Computed values

[r²SCAN+D4] monoclinic molybdenum dibromide dioxide (space group Cc), without spin polarization: volume = 23 Å³/atom
[r²SCAN] (112̄1) hexagonal ZrTiMn₃Si surface (space group P6₃mc): surface energy = 2.1 J/m2
[r²SCAN+U+rVV10] monoclinic CoThCl₆ (space group C2/c) (remark: the magnetic order is undecided): largest atomic moment = 2.67 μB, magnetisation = 0.18 T, lead of parallel spins over the best other order = 0.0 meV per magnetic atom
[r²SCAN] Sc2Ag3Ge3 (space group Pmmn): volume = 18 Å³/atom
[HSE06] rhombohedral BaBiMgOsO₆ (space group R3): calculated least direct gap = 2.47 eV, density = 8.27 g/cm³, energy above competing phases = 15 meV/atom
[HSE06] AsS2 (space group P21): calculated least direct gap = 2.06 eV
[r²SCAN+U] tetragonal BaLaV₂O₆ (space group I4̄m2): density = 6.49 g/cm³, energy above competing phases = 44 meV/atom
[r²SCAN+rVV10] orthorhombic InAlSnO₄ (space group Pnma): density = 5.72 g/cm³, energy above competing phases = 202 meV/atom, cohesive energy = 5.14 eV/atom
[r²SCAN+rVV10] orthorhombic AuNbSbTe₄ (space group Cmcm): volume = 29 Å³/atom
[HSE06] B2PS (space group P-3m1): calculated least direct gap = 3.17 eV
[r²SCAN+rVV10] cyclododecasulfur (sulphur), (112) slab: surface energy = 0.1 J/m2
[r²SCAN+rVV10] triclinic MgAuScSiS₄ (space group P1̄): volume = 20 Å³/atom
[r²SCAN+rVV10] orthorhombic IrO(OH) (space group Pnma): magnetic moment = 0.0 μB/atom
[the RPA on formation and cohesion (on r²SCAN's orbitals)] triclinic Li₂CoFeAlS₅ (space group P1) (remark: from ferromagnetic hcp Co): formation energy by the RPA = -1.03 eV per atom
[r²SCAN+rVV10] Co3TiS5 (space group C2/m): density = 4.74 g/cm³, energy above competing phases = 17 meV/atom, cohesive energy = 4.76 eV/atom, states at Fermi level = 0.14 per eV per atom
[HSE06+D3] monoclinic ScNbF₇ (space group P2₁) (remark: the magnetic order is undecided): magnetic moment = 0.1 μB/atom
[r²SCAN+rVV10] triclinic Sn₂GeAs₄ (space group P1̄): energy above competing phases = 31 meV/atom
[r²SCAN] trigonal RbInGeCl₆ (space group P3), without spin polarization: density = 2.81 g/cm³, cohesive energy = 3.07 eV/atom
[HSE06] monoclinic Be₂Al₆O₁₁ (space group P2₁): calculated least direct gap = 7.30 eV
[r²SCAN+U+rVV10] monoclinic CuFeInO₄ (space group P2/m): formation energy = -1.5 eV/atom
[r²SCAN] Ta2MoC2 (space group P63/mmc): magnetic moment = 0.0 μB/atom
[r²SCAN] CaCuNiTe3 (space group P3m1): density = 5.85 g/cm³, energy above competing phases = 227 meV/atom, cohesive energy = 3.43 eV/atom, states at Fermi level = 0.61 per eV per atom
[r²SCAN+rVV10] Ga3Se4 (space group Pnma): formation energy = -0.7 eV/atom
[r²SCAN] tetragonal Ti₄Ta₅Zn₄Sn₆Ge₂ (space group P4/mbm) (remark: the magnetic order is undecided): largest atomic moment = 0.45 μB, magnetisation = 0.02 T, size of the spin polarisation at Fermi level = 3 %, lead of parallel spins over the best other order = 2.5 meV per magnetic atom
[r²SCAN+rVV10] K2SiF6 (space group Fm-3m): bulk modulus = 29 GPa
[r²SCAN+U] triclinic Ni₃MoO₆ (space group P1̄): largest atomic moment = 1.69 μB, magnetisation = 0.00 T, lead of parallel spins over the best other order = -73 meV per magnetic atom
[r²SCAN] trigonal MnOs₂B₂ (space group P3̄m1): largest atomic moment = 3.74 μB, magnetisation = 0.00 T, size of the spin polarisation at Fermi level = 0.00 %, lead of parallel spins over the best other order = -22 meV per magnetic atom
[r²SCAN] trigonal Mg₆Ti₈N₉ (space group P3̄m1): density = 3.92 g/cm³, cohesive energy = 5.38 eV/atom, states at Fermi level = 0.365 per eV per atom
[r²SCAN] α-copper(II) pyrovanadate: bulk modulus = 81 GPa [experiment: Cu2V2O7 (phase not stated): bulk modulus 64 GPa]
[r²SCAN+U] triclinic Cu₈Fe₄Sc₄Sn₂O₂₁ (space group P1) (remark: the magnetic order is undecided): magnetic moment = 0.0 μB/atom
[r²SCAN+DMFT at 600 K with a fixed double counting, paramagnetic] cubic Zr₂FeRh (space group Fm3̄m), double counting: fixed, bands: r2scan, kelvin: 600: paramagnet's gap by DMFT = 0.0 eV, mass enhancement by DMFT = 1.38, paramagnet's largest lasting local moment along one axis by DMFT = 0.50 μB, largest instantaneous local moment along one axis by DMFT = 1.75 μB
[r²SCAN] LuCr4Si2 (space group Pnnm): volume = 15 Å³/atom